Computed values

Ti(NMe2)4 adsorbed on bare anatase TiO2(101), molecular adsorbate, areal density 0.52 nm⁻² by rev-vdW-DF2//r2SCAN+rVV10 (remark: not checked against measurements; partly dissociated, with a bond stretched by over 18%; at best metastable, as a reacted form is lower in r2SCAN+rVV10) → E_ad (negative values indicate attraction to the surface) -1.58 eV
YAG (YAG), interstitial boron atom by DD-RSH-CAM (remark: a lower state may be missing; a charge may not be stable; the host's gap may be too wide; this method missed its lab check) → (+1/0) donor level above the valence band 6.74 eV, (+1/0) donor level below the conduction band 1.35 eV, (0/−1) acceptor level above the valence band 6.95 eV, (0/−1) acceptor level below the conduction band 1.14 eV
(101)-oriented alpha-cristobalite SiO2 with a silanol number of 4.9 OH/nm2 (all single silanols), reaction O-H* + SiH3(NSi2H6) → O-SiH2(NSi2H6)* + H2 (first ligand exchange), in-plane supercell area of 1.63 nm² by HSE06-D3(BJ)//r2SCAN+rVV10 with a CCSD(T) cluster correction (remark: r2SCAN+rVV10 missed its lab check on barriers; includes a rearrangement after desorption) → overall activation energy (maximum energy increase from any state to any later state, including desorption) 1.62 eV
clean (0001) surface of ruthenium, N atom (bonded to 2 C and Si, and to Ru of the surface; one of 2 alike) of intact adsorbed SiMe2(NMe2)2, adsorbed at an areal density of 0.99/nm² by r2SCAN on r2SCAN+rVV10 geometries → atoms-in-molecules (AIM) charge on N in the ground state -1.43 e, atoms-in-molecules (AIM) charge on N with the core vacancy present and its charge counted -1.30 e, extra electrons in the adsorbate's Bader volumes with the core hole relative to the ground state (overestimate of charge transfer) 0.49
Mo(110), with half a layer of O in threefold hollows (2×1), surface O atom (bonded to 3 Mo, and to Si of the adsorbate; 0.3 Å above the adsorbate-free surface's top heavy atom) beside reacted SiHMe3 (split into C3H9Si (on O) and H (on Mo)), coverage 0.89 per nm² by r2SCAN ΔSCF on r2SCAN+rVV10 geometries (remark: its lab check passed, but had no case like this; other products may be lower) → O 1s BE (vs. E_F, one-point calibration to experiment) 531.38 eV
bare tungsten(110), reaction [C2H6N]* + Ru(EtCp)2 → EtCp* + [C2H6N]Ru(EtCp) (Ru(EtCp)2 = bis(ethylcyclopentadienyl)ruthenium) at a full inhibitor layer of bis(dimethylamino)dimethylsilane (bound by SiMe2(NMe2)2 → SiC4H12N* + C2H6N*; 1.3 per nm²), 1.48 nm² surface unit cell, gas-phase pressure of 10 Pa by transition-state theory on rev-vdW-DF2//r2SCAN+rVV10 (remark: not checked against measurements; from a constrained structure, not a true saddle; the final products' energy is unknown; with estimated vibrations) → log10 of net reaction events per site per second at 150 °C, disregarding competing reactions -48.8, log10 of net reaction events per site per second at 250 °C, disregarding competing reactions -39.9, log10 of net reaction events per site per second at 350 °C, disregarding competing reactions -33.7
atomic nitrogen on the bare Ir(111) surface, areal density of adsorbates: 0.98 nm⁻² by r2SCAN+rVV10 → slab deformation energy 0.30 eV, E_int between the deformed adsorbate and surface -5.37 eV, ΔE_c,nl on adsorption (nonlocal dispersion term) -0.13 eV, ΔZPVE upon adsorption 0.09 eV, largest harmonic wavenumber of the adsorbed species 551 cm⁻¹
TiNI* dissociation into TiI* and N* on the N/Ti-terminated TiN(100) surface by optB88-vdW//rev-vdW-DF2 (remark: this method puts whole depositions too far uphill) → reaction energy with each species adsorbed separately 3.06 eV
gas-phase reactant complex for MoO2Br2 + SiH3NHSiH3 → MoO(N(SiH3)2)(OH)Br2, singlet; second reactant: a molecular model of an imide bridge; surface modeled: silicon nitride by ωB97X-D3(BJ) → entropy relative to the separated reactants at 298 K and 1 bar -195.7 J/(mol K), Hirshfeld group charge Q of the atoms originating from the first reactant -0.17 e
the reaction Al(N(CH3)2)(iPr-amd)* → Al(iPr-amd)* + N(CH3)2* on Al-terminated θ-CuAl2(001), iPr-amd: N,N'-diisopropylacetamidinate by harmonic transition-state theory on rev-vdW-DF2 (remark: this method missed its lab check on barriers) → decadic logarithm of the forward rate coefficient in s⁻¹ at 200 °C 3.4, decadic logarithm of the forward rate coefficient in s⁻¹ at 300 °C 5.3, decadic logarithm of the forward rate coefficient in s⁻¹ at 400 °C 6.6, log₁₀(k_−1/s⁻¹), reverse step, per site with θ = 1 for each reacting adsorbate, T = 300 °C 9.8
HfO2 in non-crystalline form, reaction Hf-O + HBr → Hf-Br + H-O of one molecule with one Hf-O bond, reaction at one typical 2.26 Å bond, where the attacked Hf has 7 O ligands and the departing O binds 4 Hf at 103°, 114° and 137° to that bond by r2SCAN+rVV10 (remark: this method missed its lab check on reaction energies; a learned potential made the glass; other bonds change too; the search is unsure in glasses with a metal; the molecule falls apart with no barrier; includes a lasting rearrangement of the glass) → product-state energy with the free molecule plus empty glass as the zero of energy (negative = more stable) 2.52 eV
2H-aluminum nitride, aluminum-site arsenic, charge state +2, free-carrier scattering neglected, defect concentration 1 × 10²⁰ cm⁻³, directionally averaged by r2SCAN + T-matrix and Boltzmann transport (remark: this method missed its lab check on dopants that give free carriers; the defect's scattering is probably a little low) → phonon thermal conductivity at 300 K with defect-induced force-constant changes but no mass difference 284 W/(m K)